PbPdO2 [Imma]
functional: r2SCAN meta-GGA
n(O 2p) per atom summed over filled states: 4.9
O 2p-band center vs. E_F (occupied states): -4.65 eV

YBi2O4Te [P4/mmm]
functional: r2SCAN meta-GGA
interband ε_2 at 0.5 eV: 0.96
interband ε_2 at 0.75 eV: 1.2
interband ε_2 at 1 eV: 1.8
interband ε_2 at 1.25 eV: 2.2
interband ε_2 at 1.5 eV: 1.7
interband ε_2 at 2 eV: 0.98

K3PaU2As6 [C2/m]
functional: HSE06 hybrid DFT
calculated energy band gap: 1.13 eV

ScMn10Si2 [Cmcm]
functional: r2SCAN meta-GGA
main component V_zz of the EFG tensor at Sc: 1.26 ×10²¹ V/m²
asymmetry parameter η of the Sc EFG tensor: 0.93
Sc quadrupolar coupling magnitude: 6.70 MHz
maximum scandium nuclear quadrupole resonance (NQR) frequency: 1.30 MHz
main component V_zz of the EFG tensor at Si: -3.31 ×10²¹ V/m²
asymmetry parameter η of the Si EFG tensor: 0.59

Na3La2YS6 [C2/m]
functional: r2SCAN meta-GGA
main component V_zz of the EFG tensor at La: 5.32 ×10²¹ V/m²
asymmetry parameter η of the La EFG tensor: 0.08
La quadrupolar coupling magnitude: 26.5 MHz
maximum lanthanum nuclear quadrupole resonance (NQR) frequency: 5.68 MHz
main component V_zz of the EFG tensor at Y: 1.24 ×10²¹ V/m²
asymmetry parameter η of the Y EFG tensor: 0.38

Ba6Sr2Ca3 [C2/m]
functional: r2SCAN meta-GGA
Ba–Ba nearest-neighbor distance: 4.02 angstrom
nearest-neighbour bond length d(Ba–Ca): 4.07 angstrom
nearest-neighbour bond length d(Sr–Ca): 4.15 angstrom

1T-HfTe2 [P-3m1]
functional: r2SCAN+rVV10
ratio of bulk modulus to shear modulus: 1.31
longitudinal wave speed c_L: 2.68 km/s
transverse sound velocity: 1.65 km/s
mean sound velocity v_m: 1.82 km/s
Debye temp.: 172 K
theoretical minimum κ_L: 0.34 W/m·K

V4Mo3Mn [P4/mmm]
functional: r2SCAN meta-GGA
mean atomic volume: 14.1 Å³ per atom

C30H46 [P-1]
functional: r2SCAN + spin-orbit coupling
r2SCAN+SOC band gap: 4.49 eV

TaCo [P63/mmc]
functional: r2SCAN meta-GGA
saturation magnetization: 0.21 T
spin polarisation at the Fermi level: -42 %

CdCr2(P2O7)2 [P-1]
functional: r2SCAN+U
main component V_zz of the EFG tensor at Cd: 11.7 ×10²¹ V/m²
asymmetry parameter η of the Cd EFG tensor: 0.98

BaCu2Si [Pmmn]
functional: r2SCAN meta-GGA
real dielectric function ε_1(633 nm): -1.3
dielectric loss factor ε″ at 633 nm wavelength: 14